First-principles data

compound	space group	theory	density of states within about 0.2 eV of the Fermi level [states/eV per atom]
Ba2 Hf1 Nb1 Se6	P4/mmm	DFT-HSE06	0.208